First-principles data

With r²SCAN, we obtain for orthorhombic Al4CS4 in Cmc21 a volume of 20 Å³/atom.
Calculations on tetragonal Re2CuAl2 in I4/mmm with r²SCAN+rVV10 yield a net moment of 0.0 μB/atom.